First-principles data

C11b MoSi2 | r²SCAN+rVV10 | work of adhesion to GaN(10−10) by r2SCAN+rVV10: 2.81 J/m² | energy of the interface with GaN(10−10) by r2SCAN+rVV10: 2.02 J/m² | wetting ratio with GaN(10−10) by r2SCAN+rVV10: 0.51
Zr2MoIn (P4/mmm), partner: GaN(10-10), face: (1 1 0) | r²SCAN+rVV10 | work of adhesion to GaN(10−10) by r2SCAN+rVV10: 3.14 J/m² | wetting ratio with GaN(10−10) by r2SCAN+rVV10: 0.75 | energy of the interface with GaN(10−10) by r2SCAN+rVV10: 1.03 J/m²
Y5ZrN6 (C2/m) | r²SCAN+rVV10 | work of adhesion to GaN(10−10) by r2SCAN+rVV10: 1.62 J/m²
HfZr2N (Cmc2_1), partner: GaN(10-10), face: (0 2 1) | r²SCAN+rVV10 | work of adhesion to GaN(10−10) by r2SCAN+rVV10: 3.82 J/m² | wetting ratio with GaN(10−10) by r2SCAN+rVV10: 0.79